Formula; Space group; System; Functional; Remark; Result
Cd3Zn2Se2Te3; R3m; -; MACE-MPA-0+D3(BJ) (machine-learned potential); -; "shear modulus (VRH average) 14.57 GPa; polycrystalline Young's modulus (Hill) 39.55 GPa; elastic stiffness c11 70.13 GPa; elastic stiffness c12 35.61 GPa; elastic stiffness c13 30.90 GPa; elastic stiffness c33 81.39 GPa"
RbLi2LaCl6; R-3; -; SevenNet-l3i5 (machine-learned potential); -; "shear modulus (VRH average) 5.77 GPa; polycrystalline Young's modulus (Hill) 15.12 GPa; elastic stiffness c11 25.91 GPa; elastic stiffness c12 10.84 GPa; elastic stiffness c13 7.52 GPa; elastic stiffness c33 17.98 GPa"
Cr6PdGa; Pm-3; -; PET-OMat-S (machine-learned potential); -; "shear modulus (VRH average) 82.15 GPa; polycrystalline Young's modulus (Hill) 218.7 GPa; elastic stiffness c11 374.9 GPa; elastic stiffness c12 136.4 GPa; elastic stiffness c44 63.76 GPa; Poisson's ratio (Hill) 0.331"
Ga4B2P5Sb; P3m1; -; PET-OMat-S (machine-learned potential); -; "shear modulus (VRH average) 34.57 GPa; polycrystalline Young's modulus (Hill) 91.01 GPa; elastic stiffness c11 128.5 GPa; elastic stiffness c12 44.52 GPa; elastic stiffness c13 61.61 GPa; elastic stiffness c33 159.8 GPa"
Cd2Zn2S3Se; R3m; -; Stillinger-Weber (force field); -; "shear modulus (VRH average) 39.46 GPa; polycrystalline Young's modulus (Hill) 99.84 GPa; elastic stiffness c11 125.1 GPa; elastic stiffness c12 44.18 GPa; elastic stiffness c13 41.25 GPa; elastic stiffness c33 133.9 GPa"
SeO2; P1; -; rev-vdW-DF2; -; "shear modulus (VRH average) 10.20 GPa; polycrystalline Young's modulus (Hill) 26.34 GPa; Poisson's ratio (Hill) 0.290"
Ir8Ni; I4/mmm; -; SevenNet-l3i5 (machine-learned potential); -; "shear modulus (VRH average) 115.1 GPa; polycrystalline Young's modulus (Hill) 309.2 GPa; elastic stiffness c11 523.6 GPa; elastic stiffness c12 188.7 GPa; elastic stiffness c13 277.0 GPa; elastic stiffness c33 426.0 GPa"
Mn2Ti3GaS8; R-3m; -; DFT (r2SCAN); "not the ground state; doubtful"; "shear modulus (VRH average) 31.42 GPa; polycrystalline Young's modulus (Hill) 83.62 GPa; elastic stiffness c11 122.7 GPa; elastic stiffness c12 51.95 GPa; elastic stiffness c13 61.06 GPa; elastic stiffness c33 154.6 GPa"
Mo2FeGaN; P4/mmm; -; PET-OMat-S (machine-learned potential); -; "shear modulus (VRH average) 101.7 GPa; polycrystalline Young's modulus (Hill) 262.8 GPa; elastic stiffness c11 442.3 GPa; elastic stiffness c12 121.3 GPa; elastic stiffness c13 117.4 GPa; elastic stiffness c33 319.4 GPa"
BaYZn2Ga2; P-3m1; -; SevenNet-l3i5 (machine-learned potential); -; "shear modulus (VRH average) 16.21 GPa; polycrystalline Young's modulus (Hill) 43.31 GPa; elastic stiffness c11 85.93 GPa; elastic stiffness c12 34.09 GPa; elastic stiffness c13 32.82 GPa; elastic stiffness c33 45.57 GPa"
HfZrIr2Co2In2; P-4m2; -; SevenNet-0 (machine-learned potential); -; "shear modulus (VRH average) 24.94 GPa; polycrystalline Young's modulus (Hill) 71.40 GPa; elastic stiffness c11 227.8 GPa; elastic stiffness c12 127.5 GPa; elastic stiffness c13 167.6 GPa; elastic stiffness c33 184.2 GPa"
MgAl2SnO6; P-3m1; -; rigid-ion Morse (force field); doubtful: it relaxed to a cell whose proportions differ from the given one's by over 8%; "shear modulus (VRH average) 76.44 GPa; polycrystalline Young's modulus (Hill) 195.9 GPa; elastic stiffness c11 317.6 GPa; elastic stiffness c12 132.4 GPa; elastic stiffness c13 111.0 GPa; elastic stiffness c33 139.0 GPa"
LaPdZn2Si; Imm2; -; PET-OMAD-S (machine-learned potential); doubtful: it relaxed to a cell whose proportions differ from the given one's by over 8%; "shear modulus (VRH average) 33.43 GPa; polycrystalline Young's modulus (Hill) 89.68 GPa; Poisson's ratio (Hill) 0.341; longitudinal acoustic velocity (polycrystalline average) 4.334 km s⁻¹; transverse acoustic velocity v_T in polycrystalline form 2.128 km s⁻¹; θ_D from elastic constants 270.6 K"
CuAu5Ga2Bi2; P3m1; -; PET-OMat-S (machine-learned potential); -; "shear modulus (VRH average) 9.26 GPa; polycrystalline Young's modulus (Hill) 26.40 GPa; elastic stiffness c11 89.99 GPa; elastic stiffness c12 70.96 GPa; elastic stiffness c13 38.26 GPa; elastic stiffness c33 76.70 GPa"
RuIrCo; Pmm2; -; PET-OMat-S (machine-learned potential); -; "shear modulus (VRH average) 161.2 GPa; polycrystalline Young's modulus (Hill) 394.8 GPa; Poisson's ratio (Hill) 0.225; longitudinal acoustic velocity (polycrystalline average) 5.515 km s⁻¹; transverse acoustic velocity v_T in polycrystalline form 3.286 km s⁻¹; θ_D from elastic constants 459.8 K"
Li2CaPbCl6; R3; -; PET-OMAD-S (machine-learned potential); -; "shear modulus (VRH average) 11.21 GPa; polycrystalline Young's modulus (Hill) 29.11 GPa; elastic stiffness c11 42.55 GPa; elastic stiffness c12 21.54 GPa; elastic stiffness c13 15.66 GPa; elastic stiffness c33 30.91 GPa"
Sc3Ag3VSe8; R-3m; -; PET-OMat-S (machine-learned potential); -; "shear modulus (VRH average) 7.64 GPa; polycrystalline Young's modulus (Hill) 21.83 GPa; elastic stiffness c11 86.60 GPa; elastic stiffness c12 35.33 GPa; elastic stiffness c13 39.60 GPa; elastic stiffness c33 65.36 GPa"
BaCo2Ga5; Immm; -; SevenNet-l3i5 (machine-learned potential); -; "shear modulus (VRH average) 23.40 GPa; polycrystalline Young's modulus (Hill) 61.65 GPa; Poisson's ratio (Hill) 0.317; longitudinal acoustic velocity (polycrystalline average) 3.610 km s⁻¹; transverse acoustic velocity v_T in polycrystalline form 1.867 km s⁻¹; θ_D from elastic constants 234.6 K"
HfCo5; F-43m; -; PET-OMat-S (machine-learned potential); -; "shear modulus (VRH average) 62.39 GPa; polycrystalline Young's modulus (Hill) 166.2 GPa; elastic stiffness c11 235.4 GPa; elastic stiffness c12 129.8 GPa; elastic stiffness c44 69.76 GPa; Poisson's ratio (Hill) 0.332"
Sr5Cu; P4/mmm; -; SevenNet-0 (machine-learned potential); -; "shear modulus (VRH average) 4.86 GPa; polycrystalline Young's modulus (Hill) 13.10 GPa; elastic stiffness c11 30.30 GPa; elastic stiffness c12 3.25 GPa; elastic stiffness c13 10.30 GPa; elastic stiffness c33 20.48 GPa"
Co5Ti6; Immm; same cell size and shape as Co5Al6; PET-OMat-S (machine-learned potential); -; "shear modulus (VRH average) 50.12 GPa; polycrystalline Young's modulus (Hill) 140.0 GPa; Poisson's ratio (Hill) 0.397; longitudinal acoustic velocity (polycrystalline average) 6.450 km s⁻¹; transverse acoustic velocity v_T in polycrystalline form 2.665 km s⁻¹; θ_D from elastic constants 387.4 K"
WRh2; I4/mmm; -; MACE-MPA-0 (machine-learned potential); -; "shear modulus (VRH average) 141.3 GPa; polycrystalline Young's modulus (Hill) 359.2 GPa; elastic stiffness c11 493.3 GPa; elastic stiffness c12 124.4 GPa; elastic stiffness c13 171.8 GPa; elastic stiffness c33 427.7 GPa"
Ta3W2CN4; P3m1; -; PET-OMat-S (machine-learned potential); -; "shear modulus (VRH average) 202.6 GPa; polycrystalline Young's modulus (Hill) 508.1 GPa; elastic stiffness c11 629.6 GPa; elastic stiffness c12 198.8 GPa; elastic stiffness c13 186.0 GPa; elastic stiffness c33 702.4 GPa"
SrAg2SiS3Se; P1; -; MACE-MPA-0+D3(BJ) (machine-learned potential); -; "shear modulus (VRH average) 19.69 GPa; polycrystalline Young's modulus (Hill) 52.45 GPa; Poisson's ratio (Hill) 0.332; longitudinal acoustic velocity (polycrystalline average) 4.006 km s⁻¹; transverse acoustic velocity v_T in polycrystalline form 2.010 km s⁻¹; θ_D from elastic constants 241.1 K"
Sr2LaTaO6; R-3; same cell size and shape as Ba2LaTaO6; MACE-MPA-0 (machine-learned potential); -; "shear modulus (VRH average) 48.77 GPa; polycrystalline Young's modulus (Hill) 123.7 GPa; elastic stiffness c11 170.4 GPa; elastic stiffness c12 70.55 GPa; elastic stiffness c13 42.70 GPa; elastic stiffness c33 154.2 GPa"
C3H3P7S3; P-1; -; rVV10; -; "shear modulus (VRH average) 6.54 GPa; polycrystalline Young's modulus (Hill) 17.02 GPa; Poisson's ratio (Hill) 0.300"
Mg3IrAu2; P4/mmm; -; PET-OMat-S (machine-learned potential); -; "shear modulus (VRH average) 42.86 GPa; polycrystalline Young's modulus (Hill) 111.6 GPa; elastic stiffness c11 140.5 GPa; elastic stiffness c12 73.21 GPa; elastic stiffness c13 77.39 GPa; elastic stiffness c33 113.2 GPa"
Rh2Pt2Ni3Al7; P4/mmm; -; MACE-MPA-0 (machine-learned potential); -; "shear modulus (VRH average) 58.59 GPa; polycrystalline Young's modulus (Hill) 159.1 GPa; elastic stiffness c11 235.0 GPa; elastic stiffness c12 151.3 GPa; elastic stiffness c13 173.9 GPa; elastic stiffness c33 211.0 GPa"
Al5P2As3; I-4m2; -; PET-MAD-S 1.6 (machine-learned potential); -; "shear modulus (VRH average) 42.61 GPa; polycrystalline Young's modulus (Hill) 106.8 GPa; elastic stiffness c11 137.7 GPa; elastic stiffness c12 25.50 GPa; elastic stiffness c13 53.10 GPa; elastic stiffness c33 110.5 GPa"
K2Na2PoSe; P4/nmm; -; DFT (PBEsol); -; "shear modulus (VRH average) 9.72 GPa; polycrystalline Young's modulus (Hill) 24.82 GPa; elastic stiffness c11 33.83 GPa; elastic stiffness c12 5.80 GPa; elastic stiffness c13 14.25 GPa"
AmAs; R-3m; -; DFT (PBEsol); not the ground state; "shear modulus (VRH average) 41.52 GPa; polycrystalline Young's modulus (Hill) 103.6 GPa; elastic stiffness c11 124.8 GPa; elastic stiffness c12 29.73 GPa; elastic stiffness c13 53.35 GPa; elastic stiffness c33 93.75 GPa"
TiRuAl3; P3m1; -; SevenNet-l3i5 (machine-learned potential); -; "shear modulus (VRH average) 33.74 GPa; polycrystalline Young's modulus (Hill) 92.93 GPa; elastic stiffness c11 163.3 GPa; elastic stiffness c12 109.5 GPa; elastic stiffness c13 92.62 GPa; elastic stiffness c33 223.2 GPa"